bare Cu(111), reaction C5H7N2* + H2 → IMe + H* at a full inhibitor layer of 1,3-dimethylimidazol-2-ylidene (bound by IMe → C5H7N2* + ½ H2; 3.4 per nm²), 1.48 nm² cell; rev-vdW-DF2//r2SCAN+rVV10 (remark: r2SCAN+rVV10 missed its lab check on layers' densities and losses); energy change of reaction from isolated reactants to adsorbed products: -0.75 eV; energy of the separated products relative to the separated reactants: 0.37 eV; energy of the separated products relative to the separated reactants, with surface annealing: 0.25 eV; by-product desorption energy: 1.12 eV
clean Ru(0001), reaction HfCp(NMe2)3 → Hf(C5H5)(NMe2)2* + NMe2* (HfCp(NMe2)3 = (cyclopentadienyl)tris(dimethylamido)hafnium) at a full inhibitor layer of butyltrihydroxysilane (bound by Si(nBu)(OH)3 → SiC4H11O3* + ½ H2; 5.1 per nm²), 1.57 nm² surface unit cell, gas-phase pressure of 10 Pa; transition-state theory on r2SCAN+rVV10 (remark: not checked against measurements; a surface atom is drawn up, over an unknown barrier; from a constrained structure, not a true saddle; with estimated vibrations); lg(A/s⁻¹) for the forward reaction of the adsorbed reactant, T = 250 °C: 8.4; log10 of the forward rate constant from the adsorbed state (s⁻¹) at 250 °C: -48.1
hydroxylated (1̄11) surface of monoclinic HfO₂ with terminal and bridging OH coverages of 2.3 and 2.3 nm⁻², respectively, reaction O-H* + MoO2Cl2 → O-MoO2Cl* + HCl at a full inhibitor layer of (dimethylamino)trimethylsilane (bound by SiMe3(NMe2) + H* → SiC3H9* + C2H7N; 3.1 per nm²), less one molecule per cell,, 1.31 nm² surface unit cell, gas-phase pressure of 10 Pa; transition-state theory on ωB97M-V//r2SCAN+rVV10 (remark: not checked against measurements; a lower path may exist; from a constrained structure, not a true saddle; the reference layer relaxed to a lower form; the top may be a constrained point on the way into the layer; with estimated vibrations); Arrhenius activation energy at 400 °C, relative to the adsorbed state: 1.85 eV; log10 of the forward rate constant from the adsorbed state (s⁻¹) at 400 °C: -1.1; log10(k_−1/s⁻¹) for the reverse step at 400 °C: 5.8; log10 of the reactive sticking coefficient at 400 °C: -3.8
wurtzite CoO(0001) with 5.7 bridging OH per nm² (a model of native cobalt oxide), reaction MoO2Cl2 → MoO2Cl* + Cl* at a full inhibitor layer of aniline (bound by aniline + OH* → C6H6N* + H2O; 3.6 per nm²), less one molecule per cell,, 1.40 nm² surface unit cell, gas-phase pressure of 10 Pa; transition-state theory on HSE06-D3(BJ)//r2SCAN+rVV10 (remark: not checked against measurements; from a constrained structure, not a true saddle; other bonds change too; the constraint may raise the top; with estimated vibrations); log10(r_net / s⁻¹) per site at 250 °C, competing reactions neglected: 4.2; log10(r_net / s⁻¹) per site at 400 °C, competing reactions neglected: 4.2; log10(r_net / s⁻¹) per site at 550 °C, competing reactions neglected: 4.1
4H-SiC(0001) surface with each outermost Si atom capped by a single H, reaction Si-H* + Ru(PhEt)(Et-chd) → Si-Ru(Et-chd)(PhEt·H)* (Ru(PhEt)(Et-chd) = (1-ethyl-1,4-cyclohexadiene)(ethylbenzene)ruthenium), supercell area of 0.98 nm²; r2SCAN+rVV10 (remark: on the hexagonally stacked one of this polytype's two terraces); H-C distance of the bond formed in the reaction, in the product geometry: 1.20 Å; Ru-Si distance of the bond formed in the reaction, in the product geometry: 2.43 Å
amorphous SiO₂ film surface with an areal OH density of 4.1/nm², reaction Co(CO)3(NO) → Co(CO)2(NO)* + CO at a full inhibitor layer of (dimethylamino)trimethylsilane (bound by SiMe3(NMe2) + H* → SiC3H9* + C2H7N; 2.8 per nm²), less one molecule per cell,, supercell area of 1.45 nm²; optB88-vdW//r2SCAN+rVV10 (remark: not checked against measurements; one patch of a glass that a learned potential made; the slab has a lower form); energy change of reaction from isolated reactants to adsorbed products: 0.63 eV; energy of the separated products relative to the separated reactants: 0.78 eV
amorphous RuO₂ film on Ru(0001) bearing 3.8 OH/nm² (model of the native oxide on Ru), reaction O-H* + Zr(NMe2)4 → O-Zr(NMe2)3* + HNMe2 (Zr(NMe2)4 = tetrakis(dimethylamido)zirconium), supercell area of 1.57 nm²; r2SCAN+rVV10 (remark: not checked against measurements; one patch of a glass that a learned potential made); energy change of reaction from isolated reactants to adsorbed products: -4.14 eV; energy of the separated products relative to the separated reactants: -2.65 eV; energy of the separated products relative to the separated reactants, with surface annealing: -2.76 eV; by-product desorption energy: 1.49 eV
clean W(110), reaction AlMe2(OiPr) → AlC4H10O* + CH3* (AlMe2(OiPr) = isopropoxodimethylaluminium) at a full inhibitor layer of butanethiol (bound by BuSH → C4H9S* + ½ H2; 6.1 per nm²), 1.48 nm² surface unit cell, gas-phase pressure of 10 Pa; transition-state theory on optB88-vdW//r2SCAN+rVV10 (remark: not checked against measurements; from a constrained structure, not a true saddle; the final products' energy is unknown; the inhibitors move aside, over an unknown barrier; the top may be a constrained point on the way into the layer; with estimated vibrations); log10(r_net / s⁻¹) per site at 150 °C, competing reactions neglected: -43.1; log10(r_net / s⁻¹) per site at 250 °C, competing reactions neglected: -35.5; log10(r_net / s⁻¹) per site at 350 °C, competing reactions neglected: -30.2
TiN(100) (clean surface), tricarbonyl(trimethylenemethane)ruthenium adsorbed on a full inhibitor layer of pinacolborane (bound by HBpin → HBpin*; 2.2 per nm²), supercell area of 1.78 nm²; transition-state theory on optB88-vdW//r2SCAN+rVV10 (remark: not checked against measurements; with estimated vibrations); log10 of the rate coefficient for molecular desorption in s⁻¹ at 150 °C: 12.7
amorphous Al2O3 with 7.2 OH per nm², carrying the product of O-H* + CoCp2 → O-Co(C5H5)* + CpH, reaction Co(C5H5)* + H2 → CoH(C5H5)* + H* (with that H on an atom that held the fragment), 1.11 nm² cell; optB88-vdW//r2SCAN+rVV10 (remark: not checked against measurements; its electronic state is in doubt; one patch of a glass that a learned potential made; the precursor's own reaction is doubtful; the reference surface isn't in its lowest form; the slab has a lower form); saddle-point energy relative to the isolated reactants: 0.29 eV
amorphous MoO3 with 4.1 OH per nm² (a model of molybdenum's native oxide), carrying the product of Ru(chd)(CO)3 → Ru(chd)(CO)2* + CO, reaction Ru(chd)(CO)2* + H2 → RuH(CO)2(chd·H)*, supercell area of 1.46 nm²; r2SCAN+rVV10 (remark: its electronic state is in doubt; one patch of a glass that a learned potential made; the precursor's own reaction is doubtful); lower bound for the imaginary normal-mode frequency of the first-order saddle point: 910 cm-1
clean NiSi(010) (Pnma setting, b the shortest axis), reaction [C6H5N]H* + Hf(NMe2)4 → [C6H5N]Hf(NMe2)3* + HNMe2 (Hf(NMe2)4 = tetrakis(dimethylamido)hafnium) at a full inhibitor layer of aniline (bound by aniline → C6H6N* + H*; 2.7 per nm²), 1.13 nm² surface unit cell, gas-phase pressure of 10 Pa; transition-state theory on r2SCAN+rVV10 (remark: not checked against measurements; other bonds change too; the slab has a lower form; with estimated vibrations); Arrhenius activation energy for desorption of the gaseous product at 250 °C: 0.75 eV; log10 A (s⁻¹) for desorption of the gaseous product at 250 °C: 18.5; log10 k_des (k_des in s⁻¹) for the gaseous product at 250 °C: 11.2
hydroxylated rutile SnO₂(110), with 4.7 terminal OH and 4.7 bridging OH per nm², tricarbonyl(2,3-dimethylbutadiene)ruthenium adsorbed, supercell area of 1.29 nm²; transition-state theory on rev-vdW-DF2//r2SCAN+rVV10 (remark: not checked against measurements; sensitive to the slab's thickness); log10 of the rate coefficient for molecular desorption in s⁻¹ at 150 °C: 12.6
amorphous Ta₂O₅ (4.7 OH·nm⁻²) following chemisorption of Ru(chd)(CO)₃ as Ru(chd)(CO)₂* + CO, reaction Ru(chd)(CO)2* + H2 → Ru(chd)(CO)(H2)* + CO, 1.27 nm² surface unit cell, gas-phase pressure of 10 Pa; transition-state theory on r2SCAN+rVV10 (remark: not checked against measurements; one patch of a glass that a learned potential made; the ligand could probably leave far faster unaided; the precursor's own reaction is doubtful; the slab has a lower form; with estimated vibrations); log10(r_net / s⁻¹) per site at 150 °C, competing reactions neglected: -17.0; log10(r_net / s⁻¹) per site at 250 °C, competing reactions neglected: -13.0; log10(r_net / s⁻¹) per site at 350 °C, competing reactions neglected: -10.3; log10(r_net / s⁻¹) per site at 450 °C, competing reactions neglected: -8.3
AlN(0001), with NH2 on three in four of the top Al atoms and NH3 on the rest, carrying the product of N-H* + Ru(EtCp)(dmpd) → N-Ru(EtCp)* + Hdmpd, H2 adsorbed, 1.00 nm² surface unit cell, gas-phase pressure of 10 Pa; transition-state theory on HSE06-D3(BJ)//r2SCAN+rVV10 (remark: not checked against measurements; the polar slab has an unscreened field; the precursor's own reaction is doubtful); log10 of the equilibrium fractional coverage of the molecular (non-dissociated) precursor state at 250 °C, ignoring its reactions: -6.3
amorphous Si3N4 with 4.3 NH2 and 4.3 NH per nm², carrying the product of N-H* + CoCp2 → N-Co(C5H5)* + CpH, reaction Co(C5H5)* + H2 → CoH* + CpH, supercell area of 1.16 nm²; r2SCAN+rVV10 (remark: one patch of a glass that a learned potential made; the precursor's own reaction is doubtful; the reference surface relaxed to a lower form; the slab has a lower form); q_Bader of the reacting Co atom at the transition state: 0.81 e
clean Ta(110), reaction HfCl4 → HfCl3* + Cl* at a full inhibitor layer of aniline (bound by aniline → C6H6N* + ½ H2; 2.4 per nm²), supercell area of 1.23 nm²; optB88-vdW//r2SCAN+rVV10 (remark: not checked against measurements); energy change of reaction from isolated reactants to adsorbed products: -0.67 eV
bare Mo(110) vs. GaN(0001) with every outermost Ga atom capped, OH:H₂O = 3:1, initial uptake of MoCl5 with no inhibitor, precursor pressure at the surface 10 Pa; transition-state theory on optB88-vdW//r2SCAN+rVV10 (no better than guessing on published processes) (remark: r2SCAN+rVV10 missed its lab check on sticking probabilities; first steps on ideal surfaces, not a film's selectivity; the slab has a lower form; this approach missed its lab check on selectivity; uptake on GaN is rough; uptake on Mo(110) may be too high); orders of magnitude by which uptake on Mo(110) is faster than on GaN at 250 °C: 0.5; orders of magnitude by which uptake on Mo(110) is faster than on GaN at 400 °C: 1.9; orders of magnitude by which uptake on Mo(110) is faster than on GaN at 550 °C: 2.8
TiC(100) (clean surface), reaction Mo(CO)6 → Mo(CO)5* + CO*, 1.21 nm² surface unit cell, gas-phase pressure of 10 Pa; transition-state theory on optB88-vdW//r2SCAN+rVV10 (remark: r2SCAN+rVV10 missed its lab check on sticking probabilities; the product can fall back, so it assumes a further step that takes 1 s; the saddle may be that of another motion); log10(r_net / s⁻¹) per site at 150 °C, competing reactions neglected: -2.2; log10(r_net / s⁻¹) per site at 250 °C, competing reactions neglected: -5.0; log10(r_net / s⁻¹) per site at 350 °C, competing reactions neglected: -6.9; log10(r_net / s⁻¹) per site at 450 °C, competing reactions neglected: -8.3
clean Ir(111), tetrakis(dimethylamido)hafnium adsorbed on a full inhibitor layer of (dimethylamino)trimethylsilane (bound by SiMe3(NMe2) → SiC5H14N* + ½ H2; 1.9 per nm²), supercell area of 1.59 nm²; transition-state theory on r2SCAN+rVV10 (remark: not checked against measurements; with estimated vibrations); activation energy for molecular desorption from the Arrhenius equation at 250 °C: 0.78 eV; lg(A/s⁻¹) for desorption of the undissociated molecule, T = 250 °C: 19.1; log10 of the rate coefficient for molecular desorption in s⁻¹ at 150 °C: 9.8; log10 of the rate coefficient for molecular desorption in s⁻¹ at 250 °C: 11.6; log10 of the rate coefficient for molecular desorption in s⁻¹ at 350 °C: 12.8
Cu2O(100) with 5.6 bridging OH per nm² (a model of copper's native oxide), carrying the product of CoCp(CO)2 → C7H4CoO2* + H* (by C-H scission), H2 adsorbed, supercell area of 1.43 nm²; HSE06-D3(BJ)//r2SCAN+rVV10 (remark: not checked against measurements; the precursor's own reaction is doubtful); energy change on adsorption of the intact molecule (negative if bound): -0.13 eV